| compound | symmetry | case | theory | remark | A_iso(¹³C) [MHz] | dipolar part of the ¹³C hyperfine interaction, (A∥ − A_iso)/2 [MHz] |
|---|---|---|---|---|---|---|
| 4H-SiC | P63mc | Si on C's site next to a vacancy of C, 4H polytype, charge +1, spin 1/2, on the quasi-cubic site of C and the quasi-cubic site of C, about C1 symmetry, nucleus: C with 4 Si at 1.84 to 1.91 Å, 1.84 Å from the atom with the most spin | r2SCAN on HSE06 geometries | in a test radical the isotropic part was over 25% off the all-electron value | 19.3 | 3.59 |